## α-cristobalite SiO2(101) with 2.4 OSiMe3 and 2.4 OH per nm², surface Si atom (bonded to O and 2 C, and to Cl of the adsorbate; 1.3 Å below the adsorbate-free surface's top heavy atom) beside reacted Cl2 (split into CH3Cl (with CH3 from the slab, with no bond to the surface) and Cl (on Si)), coverage 0.61 per nm²
r²SCAN+rVV10 results
remark: one of several forms of this termination; other products may be lower
internuclear distance of the silicon-oxygen bond: 1.64 Å
minimum Si–C bond length: 1.84 Å
maximum Si–C bond length: 1.85 Å
surface–adsorbate Si–Cl bond length: 2.07 Å

## monoclinic HfO2 (P21/c), Si on Hf's site next to interstitial Cu, charge +1, C1 symmetry
r2SCAN results
remark: the structure may be metastable in r2SCAN
shortest Si–O bond length at the defect: 1.666 Å
net spin magnetic moment: 0 Bohr magnetons

## (2×1)-reconstructed Si(100) surface with one Si–OH and one Si–H per dimer, all Si–OH on the same side of the row, surface Si atom (bonded to O and Si, and to 2 O of the adsorbate; 0.3 Å below the adsorbate-free surface's top heavy atom) beside reacted H2O2 (split into 2 × OH (on Si)), adsorbate coverage of 0.85 per nm²
r²SCAN+rVV10 results
remark: other products may be lower
internuclear distance of the silicon-oxygen bond: 1.63 Å
d(Si–Si): 2.38 Å
smallest r(Si–O) to the adsorbed species: 1.62 Å
Si-O bond length to adsorbate (max): 1.66 Å